DFT results

We ran Boltzmann equation in PET-OMat, on a structure that the potential relaxed and DFT didn't on Sm7Ir3O18 (P2_1/c) (temperature: 300) and found that its share of the lattice thermal conductivity that is tunnelling between modes at 300 K by the Boltzmann equation in a learned potential is 28.66 %, its share of the heat-carrying phonons' scattering that is by four-phonon collisions at 300 K by the Boltzmann equation in a learned potential is 5.2 %, its free path beyond which half of the heat is carried at 300 K by the Boltzmann equation in a learned potential is 20.9 nm, its lattice thermal conductivity along a at 300 K by the Boltzmann equation in a learned potential is 1.70 W/(m K), its lattice thermal conductivity along b at 300 K by the Boltzmann equation in a learned potential is 1.60 W/(m K) and its lattice thermal conductivity along c at 300 K by the Boltzmann equation in a learned potential is 1.18 W/(m K).
We ran Boltzmann equation in PET-MAD, on a structure that the potential relaxed and DFT didn't on tin (Fd-3m) (temperature: 300) and found that its share of the lattice thermal conductivity that is tunnelling between modes at 300 K by the Boltzmann equation in a learned potential is 0.99 %, its share of the heat-carrying phonons' scattering that is by four-phonon collisions at 300 K by the Boltzmann equation in a learned potential is 18.0 %, its free path beyond which half of the heat is carried at 300 K by the Boltzmann equation in a learned potential is 440.9 nm, its lattice thermal conductivity along a at 300 K by the Boltzmann equation in a learned potential is 18.40 W/(m K), its lattice thermal conductivity along b at 300 K by the Boltzmann equation in a learned potential is 18.40 W/(m K) and its lattice thermal conductivity along c at 300 K by the Boltzmann equation in a learned potential is 18.40 W/(m K). Measurements on Sn (β (white tin), I41/amd) find a thermal conductivity of 0.759 W/(cm K) (single crystal, in the basal plane, 273.2 K) and a thermal conductivity of 0.527 W/(cm K) (single crystal, along c, 273.2 K).